When Br8Mn2RbTl (P-3, No. 147) is calculated with r²SCAN+U+rVV10 shifted to the HSE06 gap, the n_⊥c (λ = 589 nm) is 2.19 and the refractive index n in the crystallographic c direction at λ = 589 nm is 2.75. When C17H13F4NO (P-1) is calculated with r²SCAN+rVV10 shifted to the HSE06 gap, the refractive index n_a at 589 nm is 1.54, the refractive index at 589 nm at 14° to the c axis is 1.86 and the refractive index n at 30° from [010] (λ = 589 nm) is 2.14. We ran r²SCAN+U+rVV10 shifted to the HSE06 gap on Cl6Cs3Mn (I4/mmm, No. 139) and found that its n_⊥c (λ = 589 nm) is 1.85 and its refractive index n in the crystallographic c direction at λ = 589 nm is 1.65. When OsTe2Cl12 (P-1) is calculated with r²SCAN+rVV10 shifted to the HSE06 gap, the refractive index along c* at a wavelength of 589 nm is 2.20, the refractive index n at 9° from [010] (λ = 589 nm) is 2.32 and the RI at 589 nm (vibration direction 35° from a) is 2.46.